DFT-r2SCAN run on CrMg3N4 (No. 31), at a temperature of 600 K finished: median phonon MFP for thermal transport = 39 nm, median group velocity v_g of the heat carriers = 4.2 km/s, median τ of heat-carrying phonons = 7.9 ps
r2SCAN+U run on NiTeO4 (No. 74), at a temperature of 600 K finished: median phonon MFP for thermal transport = 22 nm, median group velocity v_g of the heat carriers = 3.2 km/s, median τ of heat-carrying phonons = 7.4 ps
r2SCAN+U run on VIn2ZnO6 (No. 1), at a temperature of 300 K finished: median phonon MFP for thermal transport = 54 nm, median group velocity v_g of the heat carriers = 3.0 km/s, median τ of heat-carrying phonons = 15 ps
r2SCAN+rVV10 run on AlInZnSe4 (No. 82), at a temperature of 300 K finished: median phonon MFP for thermal transport = 93 nm, median group velocity v_g of the heat carriers = 2.1 km/s, median τ of heat-carrying phonons = 41 ps
DFT-r2SCAN run on Pd17Se15 (No. 221), at a temperature of 600 K finished: median phonon MFP for thermal transport = 21 nm, median group velocity v_g of the heat carriers = 1.8 km/s, median τ of heat-carrying phonons = 9.4 ps
DFT-r2SCAN run on Y2Be2SiO7 (P-421m), at 600 K finished: median phonon MFP for thermal transport = 25 nm, median group velocity v_g of the heat carriers = 4.3 km/s, median τ of heat-carrying phonons = 6.1 ps
r2SCAN+rVV10 run on GaLaSe2 (No. 6), at a temperature of 600 K finished: median phonon MFP for thermal transport = 14 nm, median group velocity v_g of the heat carriers = 2.3 km/s, median τ of heat-carrying phonons = 5.5 ps
DFT-r2SCAN run on CuMgS2O8 (No. 14), at a temperature of 600 K finished: median phonon MFP for thermal transport = 8.8 nm, median group velocity v_g of the heat carriers = 2.8 km/s, median τ of heat-carrying phonons = 3.0 ps
r2SCAN+rVV10 run on InCdPS (No. 160), at a temperature of 300 K finished: median phonon MFP for thermal transport = 160 nm, median group velocity v_g of the heat carriers = 2.1 km/s, median τ of heat-carrying phonons = 76 ps
r2SCAN+U run on VIn2MgO6 (No. 1), at a temperature of 600 K finished: median phonon MFP for thermal transport = 29 nm, median group velocity v_g of the heat carriers = 3.4 km/s, median τ of heat-carrying phonons = 7.7 ps
DFT-r2SCAN run on Be4TeO7 (No. 216), at a temperature of 600 K finished: median phonon MFP for thermal transport = 37 nm, median group velocity v_g of the heat carriers = 4.5 km/s, median τ of heat-carrying phonons = 8.9 ps
r2SCAN+rVV10 run on GeAsP (No. 5), at a temperature of 600 K finished: median phonon MFP for thermal transport = 110 nm, median group velocity v_g of the heat carriers = 2.8 km/s, median τ of heat-carrying phonons = 37 ps
DFT-r2SCAN run on BiSeO3Cl (No. 62), at a temperature of 300 K finished: median phonon MFP for thermal transport = 5.8 nm, median group velocity v_g of the heat carriers = 1.7 km/s, median τ of heat-carrying phonons = 3.6 ps
r2SCAN+U run on Fe2SrBa2O6 (No. 139), at a temperature of 300 K finished: median phonon MFP for thermal transport = 40 nm, median group velocity v_g of the heat carriers = 2.8 km/s, median τ of heat-carrying phonons = 12 ps
DFT-r2SCAN run on Ge2B2O5 (No. 1), at a temperature of 600 K finished: median phonon MFP for thermal transport = 20 nm, median group velocity v_g of the heat carriers = 3.0 km/s, median τ of heat-carrying phonons = 5.4 ps
r2SCAN+rVV10 run on In2Ca5Sb6 (No. 55), at a temperature of 600 K finished: median phonon MFP for thermal transport = 10 nm, median group velocity v_g of the heat carriers = 1.8 km/s, median τ of heat-carrying phonons = 5.2 ps
DFT-r2SCAN run on β-silicon nitride, at a temperature of 300 K finished: median phonon MFP for thermal transport = 240 nm, median group velocity v_g of the heat carriers = 5.8 km/s, median τ of heat-carrying phonons = 42 ps
r2SCAN+rVV10 run on LaYTe3 (Cmcm), at 300 K finished: median phonon MFP for thermal transport = 6.7 nm, median group velocity v_g of the heat carriers = 1.6 km/s, median τ of heat-carrying phonons = 5.1 ps
DFT-r2SCAN run on PdAgF3 (No. 11), at a temperature of 300 K finished: median phonon MFP for thermal transport = 3.1 nm, median group velocity v_g of the heat carriers = 1.8 km/s, median τ of heat-carrying phonons = 2.0 ps
DFT-r2SCAN run on CdCu2SiSe2S2 (No. 5), at a temperature of 300 K finished: median phonon MFP for thermal transport = 120 nm, median group velocity v_g of the heat carriers = 2.3 km/s, median τ of heat-carrying phonons = 46 ps
r2SCAN+rVV10 run on Ac2NI2Cl (No. 72), at a temperature of 300 K finished: median phonon MFP for thermal transport = 8.5 nm, median group velocity v_g of the heat carriers = 1.6 km/s, median τ of heat-carrying phonons = 7.1 ps
r2SCAN+U run on MoAlSc2O6 (No. 146), at a temperature of 600 K finished: median phonon MFP for thermal transport = 24 nm, median group velocity v_g of the heat carriers = 4.2 km/s, median τ of heat-carrying phonons = 5.1 ps
DFT-r2SCAN run on GaGeO3 (P-31m), at 300 K finished: median phonon MFP for thermal transport = 190 nm, median group velocity v_g of the heat carriers = 3.9 km/s, median τ of heat-carrying phonons = 41 ps
r2SCAN+U run on Co3NiMgO8 (No. 166), at a temperature of 300 K finished: median phonon MFP for thermal transport = 58 nm, median group velocity v_g of the heat carriers = 4.2 km/s, median τ of heat-carrying phonons = 13 ps
r2SCAN+rVV10 run on SnMg3Te4 (No. 13), at a temperature of 300 K finished: median phonon MFP for thermal transport = 31 nm, median group velocity v_g of the heat carriers = 2.0 km/s, median τ of heat-carrying phonons = 14 ps
DFT-r2SCAN run on DyPS4 (No. 142), at a temperature of 600 K finished: median phonon MFP for thermal transport = 27 nm, median group velocity v_g of the heat carriers = 2.4 km/s, median τ of heat-carrying phonons = 9.2 ps
DFT-r2SCAN run on ordered CuSiAs0.5P1.5 (No. 5), at a temperature of 600 K finished: median phonon MFP for thermal transport = 45 nm, median group velocity v_g of the heat carriers = 3.0 km/s, median τ of heat-carrying phonons = 14 ps
r2SCAN+U run on Nb2CrBa3O9 (No. 164), at a temperature of 600 K finished: median phonon MFP for thermal transport = 30 nm, median group velocity v_g of the heat carriers = 3.2 km/s, median τ of heat-carrying phonons = 8.3 ps
DFT-r2SCAN run on Li4Al3Ge3O12I (P-43n), at 300 K finished: median phonon MFP for thermal transport = 100 nm, median group velocity v_g of the heat carriers = 2.6 km/s, median τ of heat-carrying phonons = 31 ps
DFT-r2SCAN run on IrSiTe (No. 14), at a temperature of 600 K finished: median phonon MFP for thermal transport = 76 nm, median group velocity v_g of the heat carriers = 2.6 km/s, median τ of heat-carrying phonons = 28 ps
DFT-r2SCAN run on RhInSr3O6 (No. 167), at a temperature of 600 K finished: median phonon MFP for thermal transport = 13 nm, median group velocity v_g of the heat carriers = 3.0 km/s, median τ of heat-carrying phonons = 3.4 ps
DFT-r2SCAN run on Ba2CrN3 (P-1), at 300 K finished: median phonon MFP for thermal transport = 44 nm, median group velocity v_g of the heat carriers = 2.5 km/s, median τ of heat-carrying phonons = 15 ps